orthorhombic YMgNi in Pmma, no. 51 by r2SCAN → color coordinate L* 81, CIELAB a* (+ red, − green) 0.00, CIELAB yellow-blue coordinate b* 1, CIE 1976 a,b chroma 1
Sc6Pt5Ag in Immm by r2SCAN → color coordinate L* 74, CIELAB a* (+ red, − green) 4, CIELAB yellow-blue coordinate b* 31, CIE 1976 a,b chroma 31
orthorhombic Hf3MoZn2 in Cmmm, no. 65 by r2SCAN → color coordinate L* 76, CIELAB a* (+ red, − green) 1, CIELAB yellow-blue coordinate b* -3, CIE 1976 a,b chroma 3
orthorhombic CaGa in Cmcm, no. 63 by r2SCAN → color coordinate L* 79, CIELAB a* (+ red, − green) 5, CIELAB yellow-blue coordinate b* 4, CIE 1976 a,b chroma 6
trigonal Ag7Au3Sb in P3m1, no. 156 by r2SCAN → color coordinate L* 86, CIELAB a* (+ red, − green) 2, CIELAB yellow-blue coordinate b* 9, CIE 1976 a,b chroma 9
monoclinic Cu3Ag2Ga8 in P2/m, no. 10 by r2SCAN → color coordinate L* 90, CIELAB a* (+ red, − green) 0.00, CIELAB yellow-blue coordinate b* 0.00, CIE 1976 a,b chroma 0.00
hexagonal La3AgAl3Sn2 in P-62m, no. 189 by r2SCAN → color coordinate L* 80, CIELAB a* (+ red, − green) 1, CIELAB yellow-blue coordinate b* 1, CIE 1976 a,b chroma 2
tetragonal Sc4Mg3Ru in P4/mmm, no. 123 by r2SCAN → color coordinate L* 77, CIELAB a* (+ red, − green) 1, CIELAB yellow-blue coordinate b* 3, CIE 1976 a,b chroma 3
WNi2Rh in Pmmn by r2SCAN → color coordinate L* 84, CIELAB a* (+ red, − green) 0.00, CIELAB yellow-blue coordinate b* 0.00, CIE 1976 a,b chroma 0.00
orthorhombic Sc6PdPt5 in Cmmm, no. 65 by r2SCAN → color coordinate L* 78, CIELAB a* (+ red, − green) -7, CIELAB yellow-blue coordinate b* 42, CIE 1976 a,b chroma 42
orthorhombic Sc3Au4Zn2 in Amm2, no. 38 by r2SCAN → color coordinate L* 80, CIELAB a* (+ red, − green) 0.00, CIELAB yellow-blue coordinate b* 6, CIE 1976 a,b chroma 6
tetragonal Y2Fe in I4/mmm, no. 139 by r²SCAN+rVV10 → color coordinate L* 78, CIELAB a* (+ red, − green) -3, CIELAB yellow-blue coordinate b* 8, CIE 1976 a,b chroma 8
cubic Ti3Ta3N in Fd-3m, no. 227 by r2SCAN → color coordinate L* 81, CIELAB a* (+ red, − green) 0.00, CIELAB yellow-blue coordinate b* 1, CIE 1976 a,b chroma 1
cubic Sr3Ni4Sb4 in I-43m, no. 217 by r2SCAN → color coordinate L* 71, CIELAB a* (+ red, − green) -3, CIELAB yellow-blue coordinate b* 6, CIE 1976 a,b chroma 7
CaSc2Au2 in P4/mbm by r2SCAN → color coordinate L* 80, CIELAB a* (+ red, − green) -1, CIELAB yellow-blue coordinate b* 15, CIE 1976 a,b chroma 15
tetragonal ordered Zr0.5Ti0.5N in I41/amd, no. 141 by r2SCAN → color coordinate L* 85, CIELAB a* (+ red, − green) 6, CIELAB yellow-blue coordinate b* 34, CIE 1976 a,b chroma 34
tetragonal Ti4Ir5Ga in P4/mmm, no. 123 by r2SCAN → color coordinate L* 79, CIELAB a* (+ red, − green) -1, CIELAB yellow-blue coordinate b* 2, CIE 1976 a,b chroma 2
rock-salt YAs by r2SCAN → color coordinate L* 66, CIELAB a* (+ red, − green) 1, CIELAB yellow-blue coordinate b* 0.00, CIE 1976 a,b chroma 1
hexagonal V4SiC2As in P-6m2, no. 187 by r2SCAN → color coordinate L* 78, CIELAB a* (+ red, − green) 0.00, CIELAB yellow-blue coordinate b* 10, CIE 1976 a,b chroma 10
tetragonal Hf4FeAl in P4/mcc, no. 124 by r2SCAN → color coordinate L* 75, CIELAB a* (+ red, − green) 1, CIELAB yellow-blue coordinate b* 2, CIE 1976 a,b chroma 3
hexagonal LiB in P63/mmc, no. 194 by r2SCAN → color coordinate L* 69, CIELAB a* (+ red, − green) 7, CIELAB yellow-blue coordinate b* 5, CIE 1976 a,b chroma 9
rhombohedral KAmSe2 in R-3m, no. 166 by r²SCAN+rVV10 → color coordinate L* 55, CIELAB a* (+ red, − green) -6, CIELAB yellow-blue coordinate b* 10, CIE 1976 a,b chroma 12
orthorhombic Ba3Au2Ge2 in Immm, no. 71 by r2SCAN → color coordinate L* 70, CIELAB a* (+ red, − green) -3, CIELAB yellow-blue coordinate b* 3, CIE 1976 a,b chroma 4
hcp Cu in P63/mmc, no. 194 by r2SCAN → color coordinate L* 86, CIELAB a* (+ red, − green) 0.00, CIELAB yellow-blue coordinate b* 5, CIE 1976 a,b chroma 5
rhombohedral Ti2GaC in R3m, no. 160 by r2SCAN → color coordinate L* 74, CIELAB a* (+ red, − green) 2, CIELAB yellow-blue coordinate b* 0.00, CIE 1976 a,b chroma 2
monoclinic ordered Ta2.5Nb2.5W in C2/m, no. 12 by r2SCAN → color coordinate L* 77, CIELAB a* (+ red, − green) 1, CIELAB yellow-blue coordinate b* 0.00, CIE 1976 a,b chroma 1
cubic V6PdGe in Pm-3, no. 200 by r2SCAN → color coordinate L* 83, CIELAB a* (+ red, − green) 0.00, CIELAB yellow-blue coordinate b* 3, CIE 1976 a,b chroma 3
cubic Zr4CN3 in Pm-3m, no. 221 by r2SCAN → color coordinate L* 88, CIELAB a* (+ red, − green) -7, CIELAB yellow-blue coordinate b* 69, CIE 1976 a,b chroma 70
orthorhombic YFe5B2 in Immm, no. 71 by r2SCAN → color coordinate L* 79, CIELAB a* (+ red, − green) 1, CIELAB yellow-blue coordinate b* 0.00, CIE 1976 a,b chroma 1
hexagonal ScHfTi in P-6m2, no. 187 by r2SCAN → color coordinate L* 80, CIELAB a* (+ red, − green) -2, CIELAB yellow-blue coordinate b* 1, CIE 1976 a,b chroma 2
tetragonal ordered Ba0.8Ca0.2Zn in P4/mmm, no. 123 by r2SCAN → color coordinate L* 81, CIELAB a* (+ red, − green) -3, CIELAB yellow-blue coordinate b* -3, CIE 1976 a,b chroma 4
orthorhombic CoBe2 in Cmcm, no. 63 by r2SCAN → color coordinate L* 77, CIELAB a* (+ red, − green) 0.00, CIELAB yellow-blue coordinate b* 1, CIE 1976 a,b chroma 1